DFT results

r²SCAN+U run on beryllium vanadium fluoride BeVF₄ in Cmcm finished: distance between the nearest beryllium and fluorine atoms = 1.51 angstrom, distance between the nearest vanadium and fluorine atoms = 2.05 angstrom
r²SCAN run on lithium thallium calcium fluoride LiTlCaF₆ in P4₂nm finished: Vzz(Ca) = 2.38 ×10²¹ V/m², electric field gradient asymmetry η at the calcium nucleus = 0.24, Ca quadrupolar coupling constant CQ (absolute value) = 2.35 MHz, highest Ca NQR frequency = 0.500 MHz
HSE run on Ra2CaPuO6 in C2/m finished: calculated minimum direct energy gap = 2.71 eV
r²SCAN run on Ti-Cu-Zn compound Ti₄Cu₃Zn₂ in C2/m finished: maximum spin moment within an atomic sphere = 0.74 μB